Simulation summary

Hf2TaSn [Cmcm, No. 63] by r2SCAN => formation energy -0.22 eV per atom
WTa3C4 [Amm2, No. 38] by r²SCAN+SOC => formation energy -0.06 eV per atom